[DD-RSH-CAM] P4S5 (P21): computed Eg^dir − Eg (DD-RSH-CAM) = 0.05 eV
[r2SCAN] MgZn3Se4 (I-42m): high-frequency dielectric constant ε∞ (r2SCAN) = 5.76
[r2SCAN] Gd2ZrO5 (C2/c), (310)-oriented surface: surface energy γ = 0.98 J/m^2
[HSE06, on the structure from r2SCANh] ZnWO4 (P2/c): high-frequency dielectric constant (HSE06) = 4.50